the lithium bismuth chloride LiBiCl6 [#148] was studied in GGA-PBEsol, where its ΔEf equals -0.84 eV per atom.
Within GGA-PBEsol, the chromium titanium hafnium nitride CrTi3HfN5 [#107] is found to have a ΔEf of -1.61 eV per atom.
LuGe2TaO6 [#123] was studied in LAK (remark: doubtful: it includes the strain energy of another functional's geometry), where its ΔEf equals -2.06 eV per atom.
the cadmium manganese telluride CdMnTe2 [#156] was studied in DFT-LDA (remark: not the ground state), where its ΔEf equals -0.12 eV per atom.
Within PET-OMAD-S (machine-learned potential), Al2SbCl [P-6m2] (remark: doubtful: it includes the strain energy of another functional's geometry) is found to have a ΔEf of -0.02 eV per atom.
the lead zirconium titanium oxide Pb2ZrTiO6 [#25] (starting from the Pm structure) was studied in r2SCAN meta-GGA (remark: doubtful: it includes the strain energy of another functional's geometry), where its ΔEf equals -2.66 eV per atom.
Within AM05, the Ti-Ta-Cu compound TiTaCu6 [#25] is found to have a ΔEf of -0.01 eV per atom.
Within r2SCAN meta-GGA, ZrSi3O8 [#65] is found to have a ΔEf of -2.89 eV per atom.
Within GGA-PBE, the hafnium tantalum titanium nitride HfTaTiN3 [#44] is found to have a ΔEf of -1.46 eV per atom.
Within PET-OMAD-S (machine-learned potential), the molybdenum phosphide MoP [#129] is found to have a ΔEf of -0.62 eV per atom.
alpha-Ta5Si3 [#140] (relaxed from I4/mcm) was studied in GGA-PBE (remark: doubtful: it includes the strain energy of another functional's geometry), where its ΔEf equals -0.60 eV per atom. Experiment gives Ta5Si3 (I4/mcm) a formation enthalpy of -76 kcal/mol, or -0.412 eV/atom (298 K).
the zirconium tungsten nitride ZrW2N3 [#71] was studied in GGA-PBE (remark: doubtful: it includes the strain energy of another functional's geometry), where its ΔEf equals -0.46 eV per atom.
Cd3Zn3S4Se2 [#156] was studied in PET-MAD-S 1.6 (machine-learned potential), where its ΔEf equals -0.85 eV per atom.
Within LAK, NaSbTe2 [#166] is found to have a ΔEf of -0.45 eV per atom.
Within r2SCAN meta-GGA, YAlBN3 [#156] is found to have a ΔEf of -0.81 eV per atom.
In2NP [#156] was studied in GGA-PBE, where its ΔEf equals 0.10 eV per atom.